DFT results

BaIn4Zn in P2_1/m, point defect Rb(Ba), on 1 of 4 sublattice sites / r2SCAN meta-GGA / substitutional energy: 1.49 eV
3R beta-CCuNS in R3m, point defect Ge(Cu), on 1 of 16 sublattice sites / HSE06 hybrid DFT / substitutional energy: 3.23 eV
Al5CoSc in P4/mmm, point defect Mn(Co), on 1 of 4 sublattice sites / DFT (PBEsol) / substitutional energy: 1.18 eV
AlHfInTi in P4mm, point defect Zr(Hf), on 1 of 8 sublattice sites / r2SCAN+D3(BJ)-ATM / substitutional energy: -0.24 eV
PtSe4Te in C2/m, point defect P(Se) (2-fold site), on 1 of 24 sublattice sites / r2SCAN+D3(BJ) (remark: doubtful: it includes the strain energy of another functional's geometry) / substitutional energy: 0.38 eV
rock-salt ScN in Fm-3m, La substituting for Sc, 1 in 16 / r2SCAN meta-GGA (remark: doubtful) / substitutional energy: 3.65 eV
FHHgO in P2_12_12_1, point defect S(O), on 1 of 8 sublattice sites / r2SCAN+rVV10 / substitutional energy: 1.15 eV
BaCuScSe3 in Cmcm, point defect I(Se) (4-fold site), on 1 of 18 sublattice sites / r2SCAN meta-GGA / substitutional energy: 1.75 eV
Hf2Nb2S5Te3 in Pm, point defect Bi(Te) (site 3 of 3), on 1 of 6 sublattice sites / PET-OMAD-S (machine-learned potential) (remark: doubtful: it includes the strain energy of another functional's geometry) / substitutional energy: 1.20 eV
CdPb2SnTe4 in P4mm, point defect Cl(Te) (next to 1 Cd, 1 Pb and 4 Sn), on 1 of 16 sublattice sites / HSE06 hybrid DFT / substitutional energy: -0.29 eV
WC-type NbN in P-6m2, Sc substituting for Nb, 1 in 18 / r2SCAN+SOC / substitutional energy: -0.03 eV
LaPdZn11 in P-1, point defect In(Zn) (next to 1 Pd and 9 Zn), on 1 of 22 sublattice sites / r2SCAN meta-GGA / substitutional energy: 0.16 eV
AgAlO2 in Pna21, Ca substituting for Ag, 1 in 8 / MS1 (remark: doubtful: it includes the strain energy of another functional's geometry) / substitutional energy: -4.74 eV
BeSe4Zn3 in R3m, point defect Cl(Se) (site 4 of 4), on 1 of 16 sublattice sites / r2SCAN+D3(BJ) / substitutional energy: 1.70 eV
F6GaNi in R-3, point defect Ge(Ga), on 1 of 4 sublattice sites / DFT-LDA (remark: doubtful: it includes the strain energy of another functional's geometry) / substitutional energy: -0.36 eV
tetragonal indium(III) sulfide, point defect Pb(In) (site 2 of 3), on 1 of 16 sublattice sites / AM05 (remark: doubtful: it includes the strain energy of another functional's geometry) / substitutional energy: 1.21 eV